crystal  space group  functional  remark  magnetic moment [μB/atom]
Cu2Be2O5  Pca21  DFT (r2SCAN)  -  0.03
Zn2Sc2S5  Cc  r2SCAN+rVV10  -  0.00
Lu4TiN5  I4/m  DFT (r2SCAN)  -  0.00
MgMnRhSn  I-4m2  DFT (r2SCAN)  -  1.03
Co3Se4  C2/m  DFT-PBEsol  the magnetic order is undecided  0.05
LiBrF₄  P4/nmm  DFT (r2SCAN)  -  0.00
Fe₂Pd₃Zn  Cmmm  DFT (r2SCAN)  -  0.00
Rb₅S₄F  I4/mcm  r2SCAN+rVV10  -  0.00
VNiSi2  P21/m  DFT (r2SCAN)  -  0.00
CsVF₃  R-3m  r2SCAN+U  -  0.00
MoCuGeP₃  P3m1  r2SCAN+rVV10  -  0.00
BaAl2O4  P6322  SCAN  -  0.00
Ti₂Ga₂N  R-3m  DFT (r2SCAN)  -  0.00
Li₃CaTeI₃  Pm  DFT (r2SCAN)  -  0.00
MnPdGe2  Pmn21  DFT (r2SCAN)  -  0.73
Nb₃VN₄  P6₃/mmc  DFT (r2SCAN)  the magnetic order is undecided  0.00
Zn₃InAlN₄  Pnma  DFT (r2SCAN)  -  0.00
SnSi₂O₅  I4₁/amd  r2SCAN+rVV10  -  0.00
Sc₂TiCoPd₈  P4/mmm  DFT (r2SCAN)  the magnetic order is undecided  0.16
Lu2BeO4  Fddd  DFT (r2SCAN)  -  0.00
MoTlAsS  R3m  r2SCAN+rVV10  -  0.00
BeNiHfS₄  I4/mcm  r2SCAN+rVV10  -  0.00
Ag₂CdGePo₄  I-4  r2SCAN+rVV10  -  0.00
Ti₂RuO₇  P6₃/mmc  r2SCAN+rVV10  -  0.00